Calculated properties

Within r2SCAN on r2SCAN+rVV10 geometries, a surface F atom (bonded to Al, and to In of the adsorbate; 0.7 Å below the adsorbate-free surface's top heavy atom) beside intact adsorbed InMe3 on F/a-Al2O3 at 7.2 F atoms nm⁻² (coverage 0.90 per nm²) (remark: one small patch, and a learned potential made the glass; the surface is metastable, as it has a lower form; at best metastable, as a reacted form is lower; a bond of the surface opens) is found to have a F Bader charge (ground state) of -0.84 e and a QTAIM charge of F in the presence of the core hole, including the hole's charge of -0.05 e. An F atom (in F5W; bonded to W; one of 5 alike) of reacted WF6 (split into F5W (on O) and F (on Si)) on non-crystalline SiO2 carrying 4.1 OH per nm² of surface (coverage 0.69 per nm²) was studied in r2SCAN on r2SCAN+rVV10 geometries (remark: one small patch, and a learned potential made the glass; the surface is metastable, as it has a lower form; other products may be lower; less sure, as electrons probably drifted into a level that the hole pulls down), where its QTAIM charge of F in the presence of the core hole, including the hole's charge equals 0.07 e and its Bader electrons gained by the adsorbate upon core-hole creation (overestimates the charge transfer) equals 0.20.